a mean-field microkinetic model on optB88-vdW//rev-vdW-DF2 (worse than guessing on published processes) predicts that thermal ALD of HfSi on Si-terminated HfSi(210) (axes b < c < a) from Hf(N(CH3)2)3Cp, then Si3H8 (doses: 10 Pa for 2 s then 100 Pa for 10 s, with 5 s purges) (remark: this model missed its lab check; the model has no sink for the precursor's carbon, so any that stays limits growth; no growth of HfSi, with solid C favoured; that may be false, as this functional puts deposition too far uphill) has a net Hf growth per cycle (100 °C) of 0.00 atoms/nm² and a net Si growth per cycle (100 °C) of 0.00 atoms/nm².
a mean-field microkinetic model on optB88-vdW//rev-vdW-DF2 (worse than guessing on published processes) predicts that thermal ALD of HfN on Hf/N-terminated HfN(100) from HfCpCl3, then NH3 (doses: 10 Pa for 2 s then 100 Pa for 10 s, with 5 s purges) (remark: this model missed its lab check; the model lacks some of a nitride's states, so a lack of growth may be false; growth from the precursor alone may be false; the model has no sink for the precursor's carbon, so any that stays limits growth; saturation is unsure, as dense layers rebuild the surface; no growth of HfN, with solid C favoured; that may be false, as this functional puts deposition too far uphill) has a net Hf growth per cycle (300 °C) of 0.00 atoms/nm², a net N growth per cycle (300 °C) of 0.00 atoms/nm², a net Hf growth per cycle (400 °C) of 0.00 atoms/nm² and a net N growth per cycle (400 °C) of 0.00 atoms/nm².